{"formula": "W2ReCN2", "sg": "P4/mmm", "xc": "r²SCAN", "calculated band gap [eV]": 0.0}
{"formula": "monoclinic Bi2Mn2Ca", "sg": "No. 11", "xc": "r²SCAN", "average volume per atom [Å^3/atom]": 26}
{"formula": "tetragonal NbI4Cl", "sg": "No. 79", "xc": "r²SCAN+rVV10", "formation energy [eV/atom]": -0.7}
{"formula": "elpasolite CrNaK2F6", "xc": "r²SCAN+U", "density [g/cm³]": 3.17}
{"formula": "Sr2PO3F3", "sg": "Cc", "xc": "an optimally tuned hybrid (PBE-based)", "tuned short-range Fock exchange fraction α [%]": 36.5, "mean-square spread of the Wannier orbital chosen for optimal tuning [Å²]": 1.52}
{"formula": "MgZn2-type Os2Lu", "case": "spin polarization neglected", "xc": "r²SCAN", "average volume per atom [Å^3/atom]": 17}
{"formula": "trigonal RhTl2LiCl6", "sg": "No. 164", "xc": "r²SCAN+rVV10", "average volume per atom [Å^3/atom]": 24}
{"formula": "K2Cr3S4", "sg": "Fmmm", "xc": "r²SCAN+rVV10", "remark": "the magnetic order is undecided", "magnetization M [Bohr magnetons per atom]": 0.0}
{"formula": "orthorhombic CaBeF4 (calcium fluoroberyllate)", "sg": "No. 42", "xc": "PBE", "magnetization M [Bohr magnetons per atom]": 0.0}
{"formula": "rhombohedral SnLi4", "sg": "No. 166", "xc": "PBEsol", "magnetization M [Bohr magnetons per atom]": 0.0}
{"formula": "tetragonal Co2O5S", "sg": "No. 141", "case": "bands: r2scan", "xc": "r²SCAN", "bandwidth W of the frontier d manifold [eV]": 3.57, "largest hopping integral in the frontier d bands [eV]": 0.361, "spread in frontier d-orbital energies ε_d [eV]": 1.89}
{"formula": "BaMg2F6", "sg": "P4/mmm", "xc": "r²SCAN", "bulk modulus K [GPa]": 77}